Simulation summary

Within PBEsol on HSE06 geometries, Ru on Al's site in wurtzite AlN (P63mc) (charge -1, spin 1, about C3v symmetry, nucleus: Al with 4 N at 1.82 to 1.90 Å, 3.15 Å from the atom with the most spin, mean of 6 alike) (remark: the ground state is unsure; the isotropic part lacks core polarization) is found to have a ²⁷Al isotropic hyperfine coupling constant of 8.53 MHz and a ²⁷Al dipolar hyperfine coupling b (A<sub>∥</sub> = a<sub>iso</sub> + 2b) of -0.69 MHz. The point defect Au<sub>i</sub> in α-Al<sub>2</sub>O<sub>3</sub> (R-3c) (charge 0, spin 1/2, about C1 symmetry, nucleus: Al with 5 O at 1.77 to 1.99 Å, 2.41 Å from the atom with the most spin) was studied in DD-PBE0 on HSE06 geometries (remark: this charge is never the stable one; the isotropic part lacks core polarization), where its ²⁷Al isotropic hyperfine coupling constant equals 69.7 MHz and its ²⁷Al dipolar hyperfine coupling b (A<sub>∥</sub> = a<sub>iso</sub> + 2b) equals 4.70 MHz.